Computed values

Crystal	Case	Method	Remark	Result
methylated a-SiO<sub>2</sub> representing SiOCH, with surface densities of 2.8 nm⁻² for Si-CH<sub>3</sub> and 1.4 nm⁻² for OH	reaction O-H* + Hf(NO3)4 → O-Hf(NO3)3* + HNO3, in-plane cell area 1.45 nm², pressure of the gas 10 Pa	transition-state theory on HSE06-D3(BJ)//r2SCAN+rVV10	r2SCAN+rVV10 missed its lab check on sticking probabilities; one patch of a glass that a learned potential made; the saddle covers only an earlier part of the step; the slab may have a lower form	activation energy of the reaction from the adsorbed state, from the local Arrhenius slope at 250 °C 0.35 eV; common logarithm of the forward reaction rate coefficient (per second, from the adsorbed state) at 250 °C 9.2; log10 of the probability of reaction per gas-surface collision at 250 °C -1.9
bare Ru(0001)	reaction TiCl4 → TiCl3* + Cl* at a full inhibitor layer of (dimethylamino)trimethylsilane (bound by SiMe3(NMe2) → SiC5H14N* + ½ H2; 1.9 per nm²), less one molecule per cell,, 1.57 nm² cell, gas at 10 Pa	transition-state theory on optB88-vdW//r2SCAN+rVV10	not checked against measurements; an unconfirmed saddle; with estimated vibrations	activation energy of the reaction from the adsorbed state, from the local Arrhenius slope at 250 °C 0.48 eV; common logarithm of the forward reaction rate coefficient (per second, from the adsorbed state) at 250 °C 8.5; log10 of the backward rate constant (s⁻¹) at 250 °C 11.4; log10 of the forward rate per site in s⁻¹ at 250 °C, ignoring the reverse reaction 4.2
bare Cu(111) surface	reaction RuCp2 → C10H9Ru* + H* (by C-H scission; RuCp2 = bis(cyclopentadienyl)ruthenium) at a full inhibitor layer of 3-hexyne (bound by hexyne → C6H9* + ½ H2; 2.7 per nm²), in-plane cell area 1.48 nm², pressure of the gas 10 Pa	transition-state theory on r2SCAN+rVV10	not checked against measurements; an unconfirmed saddle; the inhibitors move aside, over an unknown barrier; with estimated vibrations	activation energy of the reaction from the adsorbed state, from the local Arrhenius slope at 250 °C 1.76 eV; log₁₀ of the Arrhenius prefactor for the surface reaction starting from the adsorbed state, in s⁻¹, at 250 °C 12.7; common logarithm of the forward reaction rate coefficient (per second, from the adsorbed state) at 250 °C -4.3; log10 of the backward rate constant (s⁻¹) at 250 °C 3.8; log10 of the probability of reaction per gas-surface collision at 250 °C -15.8
amorphous Al2O3 with 7.2 OH per nm²	reaction O-H* + MoOCl4 → O-MoOCl3* + HCl at a full inhibitor layer of bis(dimethylamino)dimethylsilane (bound by SiMe2(NMe2)2 + H* → SiC4H12N* + C2H7N; 1.8 per nm²), less one molecule per cell,, 1.11 nm² cell, gas at 10 Pa	transition-state theory on r2SCAN+rVV10	not checked against measurements; one patch of a glass that a learned potential made; the slab has a lower form; with estimated vibrations	activation energy of the reaction from the adsorbed state, from the local Arrhenius slope at 400 °C 0.11 eV; log₁₀ of the Arrhenius prefactor for the surface reaction starting from the adsorbed state, in s⁻¹, at 400 °C 13.2; common logarithm of the forward reaction rate coefficient (per second, from the adsorbed state) at 400 °C 12.4; log10 of the probability of reaction per gas-surface collision at 400 °C 0.0
bare W(110) surface	reaction ZrCl4 → ZrCl3* + Cl* at a full inhibitor layer of butanethiol (bound by BuSH → C4H9* + S* + ½ H2; 2.7 per nm²), in-plane cell area 1.48 nm², pressure of the gas 10 Pa	transition-state theory on r2SCAN+rVV10	not checked against measurements; from a constrained structure, not a true saddle; the inhibitors move aside, over an unknown barrier; the top may be a constrained point on the way into the layer; with estimated vibrations	activation energy of the reaction from the adsorbed state, from the local Arrhenius slope at 250 °C 0.84 eV; log₁₀ of the Arrhenius prefactor for the surface reaction starting from the adsorbed state, in s⁻¹, at 250 °C 13.5; common logarithm of the forward reaction rate coefficient (per second, from the adsorbed state) at 250 °C 5.4; log10 of the backward rate constant (s⁻¹) at 250 °C 5.4; log10 of the forward rate per site in s⁻¹ at 250 °C, ignoring the reverse reaction -0.2
TiN(111) + 1 ML O (next-layer N sites) + 1/3 ML H (on O)	reaction O-H* + MoO2Cl2 → O-MoO2Cl* + HCl at a full inhibitor layer of trimethoxy(propyl)silane (bound by Si(nPr)(OMe)3 + H* → SiC5H13O2* + CH4O; 1.8 per nm²), in-plane cell area 1.62 nm², pressure of the gas 10 Pa	transition-state theory on optB88-vdW//r2SCAN+rVV10	not checked against measurements; from a constrained structure, not a true saddle; other bonds change too; the adsorbed precursor is ionized, so this holds only at about one per cell; the products lie above the transition state; with estimated vibrations	activation energy of the reaction from the adsorbed state, from the local Arrhenius slope at 400 °C 0.54 eV; common logarithm of the forward reaction rate coefficient (per second, from the adsorbed state) at 400 °C 7.9
amorphous HfO<sub>2</sub> with 6.7 OH per 100 Å² of surface	reaction O-H* + HfCp2Me2 → O-Hf(C5H5)2Me* + CH4 (HfCp2Me2 = bis(cyclopentadienyl)dimethylhafnium) at a full inhibitor layer of bis(dimethylamino)dimethylsilane (bound by SiMe2(NMe2)2 + H* → SiC4H12N* + C2H7N; 1.7 per nm²), less one molecule per cell,, in-plane cell area 1.19 nm², pressure of the gas 10 Pa	transition-state theory on optB88-vdW//r2SCAN+rVV10	not checked against measurements; one patch of a glass that a learned potential made; with estimated vibrations	activation energy of the reaction from the adsorbed state, from the local Arrhenius slope at 250 °C 1.02 eV; common logarithm of the forward reaction rate coefficient (per second, from the adsorbed state) at 250 °C 1.0; log10 of the backward rate constant (s⁻¹) at 250 °C -12.3; k<sub>B</sub> T² d ln k<sub>des</sub>/dT for the gaseous product at 250 °C 0.20 eV; log10 k<sub>des</sub> (k<sub>des</sub> in s⁻¹) for the gaseous product at 250 °C 11.1; log10 of the probability of reaction per gas-surface collision at 250 °C -4.8
amorphous Si3N4 with 4.3 NH2 and 4.3 NH per nm²	reaction N-H* + MoO2Cl2 → N-MoO2Cl* + HCl at a full inhibitor layer of trichloro(propyl)silane (bound by Si(nPr)Cl3 + H* → SiC3H7Cl2* + HCl; 2.6 per nm²), 1.16 nm² cell, gas at 10 Pa	transition-state theory on rev-vdW-DF2//r2SCAN+rVV10	not checked against measurements; from a constrained structure, not a true saddle; its edge-sharing tetrahedra may be unusually reactive; one patch of a glass that a learned potential made; the products lie above the transition state; the slab has a lower form; with estimated vibrations	activation energy of the reaction from the adsorbed state, from the local Arrhenius slope at 400 °C 1.01 eV; common logarithm of the forward reaction rate coefficient (per second, from the adsorbed state) at 400 °C 4.8; log10 of the probability of reaction per gas-surface collision at 400 °C -9.4